Relaxed structures from a DFT study of the aqueous cleavage of the Si-Si bond of SiHF2-SiH3 (a cluster model of silicon) by F⁻ with NH4⁺; 3 further explicit waters, its parts already together

They can include metastable forms and fragments. Learned potentials proposed many of the starting structures.

The reactants' complex (3 F, 14 H, 1 N, 3 O and 2 Si atoms, singlet), relaxed in B3LYP-D4 in a continuum of water:
23
pbc="F F F"
F 1.681 1.229 0.306
Si 1.862 0.249 1.585
F 2.379 -1.171 1
Si -0.079 0.059 2.881
F -0.38 -0.733 0.221
N -1.118 1.563 -0.831
O -2.278 -2.485 0.64
O 0.906 -1.284 -1.986
O 0.635 1.228 -3.043
H 3.047 0.799 2.286
H -0.512 -1.352 2.991
H -1.158 0.929 2.359
H 0.262 0.537 4.252
H -2.116 1.619 -1.057
H -0.869 2.352 -0.226
H -0.895 0.647 -0.346
H -0.553 1.6 -1.708
H -2.564 -2.775 -0.239
H -1.556 -1.825 0.466
H 0.45 -1.125 -1.115
H 1.818 -1.514 -1.755
H 0.244 1.162 -3.926
H 0.792 0.292 -2.755

The products' complex (3 F, 14 H, 1 N, 3 O and 2 Si atoms, singlet), relaxed in B3LYP-D4 in a continuum of water:
23
pbc="F F F"
F -0.486 2.144 -2.848
Si -1.246 1.559 -1.428
F -0.01 2.152 -0.512
Si 2.629 0.199 -0.678
F -1.993 0.982 0.034
N -0.402 0.641 2.276
O -1.104 -0.034 -1.931
O 0.025 -2.1 2.033
O -0.983 -2.35 -0.485
H -2.425 2.408 -1.678
H 3.825 -0.683 -0.699
H 2.141 0.38 -2.065
H 3.012 1.51 -0.102
H -1.019 0.856 1.468
H 0.459 1.193 2.203
H -0.879 0.876 3.152
H -0.172 -0.386 2.255
H 1.58 -0.432 0.154
H -0.658 -0.143 -2.785
H -0.321 -2.219 1.111
H 0.962 -2.341 1.984
H -1.054 -1.497 -0.98
H -1.881 -2.715 -0.479

An intermediate (3 F, 14 H, 1 N, 3 O and 2 Si atoms, singlet), relaxed in B3LYP-D4 in a continuum of water:
23
pbc="F F F"
F -1.721 -0.54 0.614
Si -1.834 -0.03 -0.96
F -1.618 -1.694 -1.49
Si 0.116 0.688 -2.066
F -2.068 1.627 -0.382
N 0.435 0.303 2.361
O 0.542 -3.041 -0.53
O 2.123 -1.158 0.674
O -0.361 2.823 1.358
H -3.207 -0.026 -1.513
H 0.993 1.475 -1.155
H 0.934 -0.411 -2.646
H -0.264 1.597 -3.186
H 1.096 -0.196 1.715
H -0.45 -0.215 2.381
H 0.238 1.27 2.012
H 0.832 0.344 3.305
H -0.246 -2.604 -0.919
H 0.976 -3.484 -1.275
H 1.577 -1.827 0.188
H 2.579 -0.649 -0.013
H 0.32 3.277 0.838
H -0.992 2.472 0.692

An intermediate (3 F, 14 H, 1 N, 3 O and 2 Si atoms, singlet), relaxed in B3LYP-D4 in a continuum of water:
23
pbc="F F F"
F 0.582 -0.224 2.462
Si 0.19 -1.203 1.076
F 1.199 -2.512 1.579
Si 1.959 -0.289 -0.228
F -0.908 0.069 0.469
N -0.307 2.366 2.152
O -0.351 -2.381 -0.592
O -1.107 1.362 -1.86
O -0.758 -1.139 -2.922
H -0.991 -1.856 1.706
H 3.306 -0.552 0.37
H 1.877 1.202 -0.353
H 2.054 -0.79 -1.633
H -0.525 -1.921 -1.467
H 0.144 2.721 1.301
H 0.033 1.398 2.342
H -1.323 2.344 2.004
H -0.089 2.987 2.939
H -1.155 -2.891 -0.398
H -1.581 -1.414 -3.354
H -1.009 0.984 -0.956
H -0.335 1.935 -1.98
H -0.905 -0.196 -2.657

An intermediate (3 F, 14 H, 1 N, 3 O and 2 Si atoms, singlet), relaxed in B3LYP-D4 in a continuum of water:
23
pbc="F F F"
F 3.268 1.011 -0.72
Si 2.597 -0.54 -0.685
F 2.425 -0.545 -2.313
Si -2.653 1.817 1.022
F 1.806 -2.058 -0.592
N -0.843 -2.645 -1.284
O 1.269 0.124 0.195
O -0.903 -0.923 0.937
O 0.944 2.564 0.814
H 3.799 -1.107 -0.058
H -1.723 3.039 0.958
H -3.508 2.325 2.176
H -3.57 2.255 -0.115
H -1.192 -3.604 -1.172
H -1.231 -2.24 -2.144
H 0.19 -2.643 -1.327
H -1.105 -2.06 -0.46
H 0.413 -0.38 0.513
H 1.187 1.132 0.417
H -1.53 -0.108 1.003
H -0.88 -1.315 1.826
H -0.024 2.714 0.864
H 1.264 3.188 0.142
